Task: estimate the HSE06 result for interstitial H near the interface of pseudomorphic In0.5Ga0.5As on InP(001) (1.1 Å into the InP from interface 1, bonded to 1 P at charge +1, bonded to 2 In at charge -1) (remark: one site in one model; one charge is only metastable; its depth differs with its charge; this method missed its lab check).
Answer: defect level above the In₀.₅Ga₀.₅As VBM for a change of charge from 0 to +1 with atoms frozen in the initial-state geometry 0.38 eV, relaxation energy after the vertical transition from charge 0 to +1 0.72 eV and ΔQ = (Σ mi ΔR_i²)^½ between charge states +1 and 0 8.7 amu^½ Å